Simulation summary

Task: estimate the DFT-LDA result for WMoS3Se (P3m1).
Answer: reciprocal of the direction-averaged inverse hole effective mass 0.815 m_e

Task: estimate the TASK result for triclinic Zr₃Se₂S₄ (P1̄, triclinic) (+1% (001) biaxial strain).
Answer: reciprocal of the direction-averaged inverse hole effective mass 0.834 m_e

Task: estimate the PW91 result for tetragonal LuGaO₃ (I4/mcm, tetragonal).
Answer: reciprocal of the direction-averaged inverse hole effective mass 1.911 m_e

Q: What does LDA (VWN) give for trigonal ordered GaTe₀.₇₅S₀.₂₅ (P3m1, trigonal)?
A: The reciprocal of the direction-averaged inverse hole effective mass is 0.286 m_e.

Task: estimate the revTPSS result for tetragonal BaSrHf₂O₆ (P4/mmm, tetragonal) (-2% (001) biaxial strain) (remark: doubtful).
Answer: reciprocal of the direction-averaged inverse hole effective mass 1.196 m_e

Task: estimate the GGA-PBE result for trigonal Cd₃BeS₂Se₂ (P3m1, trigonal).
Answer: reciprocal of the direction-averaged inverse hole effective mass 0.382 m_e

Q: What does GGA-PBEsol give for rhombohedral ordered GaP₀.₂As₀.₈ (R3m, rhombohedral) (+1% (0001) biaxial strain)?
A: The reciprocal of the direction-averaged inverse hole effective mass is 0.107 m_e, the energy relative to the unstrained structure is 2.101 meV atom⁻¹ and the mean biaxial stress (tension positive) is 1.618 GPa.

Task: estimate the r²SCAN result for orthorhombic ordered AlP₀.₈As₀.₂ (Imm2, orthorhombic) (-3% strain applied along the [100] axis).
Answer: reciprocal of the direction-averaged inverse hole effective mass 0.419 m_e, energy relative to the unstrained structure 8.352 meV atom⁻¹ and uniaxial stress (tension positive) -4.236 GPa

Q: What does GGA-PBEsol give for cubic Y₂ScAlO₆ (Fm3̄m, cubic)?
A: The reciprocal of the direction-averaged inverse hole effective mass is 0.819 m_e.

Q: What does GGA-PBEsol give for rhombohedral Pb₂SnTiO₆ (R3m, rhombohedral)?
A: The reciprocal of the direction-averaged inverse hole effective mass is 0.737 m_e and the energy relative to the P21/c phase is -1.33 meV atom⁻¹.

Task: estimate the rSCAN result for orthorhombic YSc₂InN₄ (Pmm2, orthorhombic) (+1% (001) biaxial strain).
Answer: reciprocal of the direction-averaged inverse hole effective mass 0.395 m_e, energy relative to the unstrained structure 2.980 meV atom⁻¹ and mean biaxial stress (tension positive) 4.153 GPa

Q: What does GGA-PBEsol give for monoclinic ScCu₂InO₄ (C2/m, monoclinic) (uniaxial [001] strain of +1.5%, laterally clamped) (remark: doubtful)?
A: The reciprocal of the direction-averaged inverse hole effective mass is 3.872 m_e.

Task: estimate the GGA-PBE result for an atomically thin sheet of InS (in-plane uniaxial ε = +1.6%, ⊥ shortest lattice translation, other dimensions kept constant) (remark: doubtful).
Answer: reciprocal of the direction-averaged inverse hole effective mass 3.441 m_e

Task: estimate the GGA-PBEsol result for rhombohedral InGa₃Al₂P₆ (R3, rhombohedral) (-0.5% strain applied along the [11̄00] axis).
Answer: reciprocal of the direction-averaged inverse hole effective mass 0.299 m_e, energy relative to the unstrained structure 0.223 meV atom⁻¹ and uniaxial stress (tension positive) -0.620 GPa

Q: What does GGA-PBE give for an atomically thin sheet of ScSbSe₃?
A: The reciprocal of the direction-averaged inverse hole effective mass is 0.417 m_e.

Task: estimate the rVV10 result for trigonal AlBN₂ (P3̄m1, trigonal).
Answer: reciprocal of the direction-averaged inverse hole effective mass 2.489 m_e

Task: estimate the GGA-PBEsol result for monoclinic K₂WO₄ (C2/m, monoclinic) (-0.8% (001) biaxial strain).
Answer: reciprocal of the direction-averaged inverse hole effective mass 2.924 m_e, energy relative to the unstrained structure 0.467 meV atom⁻¹ and mean biaxial stress (tension positive) -0.527 GPa

Q: What does r²SCAN give for monoclinic In₂GaYN₄ (Pm, monoclinic) (+2% strain applied along the [001] axis) (remark: doubtful)?
A: The reciprocal of the direction-averaged inverse hole effective mass is 0.437 m_e.

Task: estimate the GGA-PBEsol result for Sr2HfSnO6 (P4/m).
Answer: reciprocal of the direction-averaged inverse hole effective mass 1.108 m_e

Q: What does GGA-PBEsol give for AlInGa4P4As2 (Cm) (+1% biaxial strain in the (100) plane)?
A: The reciprocal of the direction-averaged inverse hole effective mass is 0.181 m_e, the energy relative to the unstrained structure is 2.295 meV atom⁻¹ and the mean biaxial stress (tension positive) is 1.662 GPa.

Q: What does GGA-PBE give for rutile MnF2 (P42/mnm) (remark: doubtful)?
A: The reciprocal of the direction-averaged inverse hole effective mass is 3.243 m_e.

Q: What does optB88-vdW give for tetragonal ordered CdSe₀.₈Te₀.₂ (I4̄m2, tetragonal) (remark: doubtful: the gap is so narrow that the bands may be inverted)?
A: The reciprocal of the direction-averaged inverse hole effective mass is 0.095 m_e.

Q: What does rev-vdW-DF2 give for monoclinic ordered Mo₀.₅W₀.₅Te₂ (C2/m, monoclinic) (remark: doubtful)?
A: The reciprocal of the direction-averaged inverse hole effective mass is 1.510 m_e.

Q: What does GGA-PBE give for orthorhombic BaSrZrTiO₆ (Pmmm, orthorhombic) (-2.4% strain applied along the [010] axis) (remark: doubtful)?
A: The reciprocal of the direction-averaged inverse hole effective mass is 1.309 m_e.

Task: estimate the rSCAN result for tetragonal ordered W₀.₅Mo₀.₅O₃ (P4mm, tetragonal) (remark: doubtful).
Answer: reciprocal of the direction-averaged inverse hole effective mass 1.656 m_e

Q: What does GGA-PBEsol give for monoclinic ScIn₂GaN₄ (Cm, monoclinic) (remark: doubtful)?
A: The reciprocal of the direction-averaged inverse hole effective mass is 1.220 m_e.

Task: estimate the PBE+D3(BJ) result for trigonal ordered ZnSe₀.₅Te₀.₅ (P3m1, trigonal).
Answer: reciprocal of the direction-averaged inverse hole effective mass 0.269 m_e

Q: What does GGA-PBEsol give for MgCdSn2O6 (R3) (+2% uniaxial strain along [1-100], other dimensions held)?
A: The reciprocal of the direction-averaged inverse hole effective mass is 2.231 m_e, the energy relative to the unstrained structure is 3.737 meV atom⁻¹ and the uniaxial stress (tension positive) is 5.269 GPa.

Q: What does DFT-LDA give for rhombohedral GaAlO₃ (R3c, rhombohedral) (under biaxial strain of +1% in the (0001) plane, other dimensions fixed)?
A: The reciprocal of the direction-averaged inverse hole effective mass is 1.536 m_e and the mean biaxial stress (tension positive) is 6.060 GPa.

Task: estimate the GGA-PBE result for NaBiZr2O6 (R3) (at 4 GPa).
Answer: reciprocal of the direction-averaged inverse hole effective mass 2.475 m_e

Task: estimate the GGA-PBEsol result for CaPbHfTiO6 (Pm) (at 12 GPa) (remark: doubtful: the cells may differ in a second way, such as a distortion that only some of them made, so their differences needn't come from the stated change).
Answer: reciprocal of the direction-averaged inverse hole effective mass 0.793 m_e

Q: What does PBE+D3 give for trigonal ordered SnS₀.₅Se₁.₅ (P3̄m1, trigonal)?
A: The reciprocal of the direction-averaged inverse hole effective mass is 0.613 m_e.